DFT results

Q: What does DFT-HSE06 give for B on N's site in BN (F-43m) (charge -1, spin 1/2, about C3v symmetry)?
A: The spin population summed over all B atoms is 0.79 electrons and the spin population summed over all N atoms is 0.21 electrons.